DFT results

Compound	Case	Functional	Remark	Result
non-crystalline In2O3	In atom (bonded to 5 O; 2.85 Å from the defect) at an O vacancy (charge +2; the missing O was bonded to 4 In; nearest metals In at 2.2 Å, In at 2.5 Å, In at 2.9 Å, In at 3.0 Å and In at 3.6 Å)	HSE06 on r2SCAN geometries	such values missed their lab check, which had only other elements; a learned potential made the glass	quadrupole coupling C_Q of ¹¹⁵In 314 MHz
one palladium atom on free-standing monolayer 1H-MoSe2 with a vacancy of one molybdenum and three of its selenium neighbours (cut from the upper face)	-	HSE06+rVV10 on r2SCAN+rVV10 geometries	not checked against measurements; leaving the opening costs more; this method shows no barrier at that structure	barrier to pass through the sheet from where it lands (from below) -0.03 eV